DFT results

Zn$_{2}$Cd$_{2}$Be$_{3}$Te$_{7}$ (R3m, rhombohedral); PBEsol; conduction-band effective mass: 0.13 m_e
MgGeSn4O6 (P4mm); LDA; conduction-band effective mass: 0.36 m_e